Computed values

Calculations on tetragonal ThAc<sub>4</sub>P<sub>5</sub> (I4/m, No. 87) with r2SCAN+rVV10 yield a total DOS at the Fermi energy calculated with SOC of 0.23 per eV per atom.
Calculations on rhombohedral Sn<sub>4</sub>Cu<sub>3</sub> (R-3m, No. 166) with r2SCAN yield a total DOS at the Fermi energy calculated with SOC of 0.33 per eV per atom.
With r2SCAN+rVV10, we obtain for orthorhombic Y<sub>5</sub>BTe<sub>2</sub> (Pbam, No. 55) a total DOS at the Fermi energy calculated with SOC of 0.60 per eV per atom.
Calculations on rhombohedral VTlF<sub>2</sub> (R-3m, No. 166) with r2SCAN+U+rVV10 yield a total DOS at the Fermi energy calculated with SOC of 0.19 per eV per atom.